DFT results

crystal; symmetry; method; magnetic moment [μB/atom]
high-temperature hexagonal barium aluminate; -; r2SCAN+rVV10; 0.00
Au₃Zr; Pmmn, #59; r2SCAN; 0.00
ZrYSi₂; Pmmn, #59; r2SCAN; 0.00
GdSbO₂Br₂; P4mm, #99; r2SCAN+rVV10; 0.00